According to a dielectric-dependent hybrid + SOC, the β-Ga1.25Al0.75O3/β-Ga2O3 heterojunction, pseudomorphic on β-AlGaO3(010) has a conduction band offset Ec(β-Ga2O3) − Ec(β-Ga1.25Al0.75O3) of -0.820 eV, a calculated energy gap of β-Ga1.25Al0.75O3 of 6.045 eV and a calculated energy gap of β-Ga2O3 of 5.234 eV.
According to HSE06 + SOC, the Cd0.8125Mg0.1875S0.9375Te0.0625/InP heterojunction, pseudomorphic on InP(110) (remark: this method failed a lab check: barrier for electrons) has a conduction band offset Ec(InP) − Ec(Cd0.8125Mg0.1875S0.9375Te0.0625) of 0.033 eV.
According to a dielectric-dependent hybrid + SOC, β-Ga2O3/β-Al1.25In0.5Ga0.25O3 on β-Al1.25In0.5Ga0.25O3(010) has a conduction band offset Ec(β-Al1.25In0.5Ga0.25O3) − Ec(β-Ga2O3) of 0.444 eV, a calculated energy gap of β-Ga2O3 of 5.001 eV and a calculated energy gap of β-Al1.25In0.5Ga0.25O3 of 5.591 eV.
According to HSE06 + SOC, the In0.0625Al0.1875Ga0.75As/Al0.6875Ga0.3125As0.875P0.125 heterojunction, pseudomorphic on GaAs(001) has a conduction band offset Ec(Al0.6875Ga0.3125As0.875P0.125) − Ec(In0.0625Al0.1875Ga0.75As) of 0.135 eV, a valence band offset Ev(In0.0625Al0.1875Ga0.75As) − Ev(Al0.6875Ga0.3125As0.875P0.125) of 0.358 eV, a calculated energy gap of In0.0625Al0.1875Ga0.75As of 1.456 eV and a calculated energy gap of Al0.6875Ga0.3125As0.875P0.125 of 1.949 eV.
At the a dielectric-dependent hybrid + SOC level, BaHf0.25Ge0.75O3/YGa0.25Lu0.75O3 on BaHf0.25Ge0.75O3(001) (remark: this method failed a lab check: barrier for electrons) shows a conduction band offset Ec(YGa0.25Lu0.75O3) − Ec(BaHf0.25Ge0.75O3) of 2.794 eV.
According to HSE06 + SOC, the Ga0.1875Al0.8125N/Ga0.8125Al0.1875N heterojunction, pseudomorphic on Ga0.8125Al0.1875N(0001) has a conduction band offset Ec(Al0.1875Ga0.8125N) − Ec(Al0.8125Ga0.1875N) of -0.806 eV, a calculated energy gap of Ga0.1875Al0.8125N of 4.765 eV and a calculated energy gap of Ga0.8125Al0.1875N of 3.603 eV.
At the HSE06 + SOC level, the In0.0625Al0.9375As0.25Sb0.75/Ga0.1875Al0.8125Sb heterojunction, pseudomorphic on GaSb(001) shows a conduction band offset Ec(Al0.8125Ga0.1875Sb) − Ec(In0.0625Al0.9375As0.25Sb0.75) of 0.105 eV, a valence band offset Ev(In0.0625Al0.9375As0.25Sb0.75) − Ev(Al0.8125Ga0.1875Sb) of -0.163 eV, a calculated energy gap of In0.0625Al0.9375As0.25Sb0.75 of 1.429 eV and a calculated energy gap of Ga0.1875Al0.8125Sb of 1.371 eV.
At the HSE06 + SOC level, In0.8125Al0.1875As0.3125P0.6875/InP on InP(110) shows a conduction band offset Ec(InP) − Ec(In0.8125Al0.1875As0.3125P0.6875) of -0.090 eV, a valence band offset Ev(In0.8125Al0.1875As0.3125P0.6875) − Ev(InP) of 0.074 eV, a calculated energy gap of In0.8125Al0.1875As0.3125P0.6875 of 1.400 eV and a calculated energy gap of InP of 1.384 eV.